Computed values

According to r2SCAN+rVV10, the etch step (*O)2SiF2 + Cl2(g) → (*O)SiClF2 + *OCl (Cl2 breaking the Si-O back bond; once the site has reacted with 1 HF) on amorphous SiO2 surface with 1.4 free OH/nm² (at the Si atom initially bonded to two F (1.58, 1.58 Å) and two O (1.59, 1.60 Å), 1.59 Å bond cleaved, 1.45 nm² surface cell) (remark: one patch of a glass that a learned potential made; one site of one small amorphous model; the surface is metastable, as it has a lower form; charges from the smooth valence density) has a total Bader charge Q of the gas-derived atoms in the TS structure of -0.40 e and a net charge of the gas-derived atoms from Bader analysis of the adsorbed product state of -0.49 e.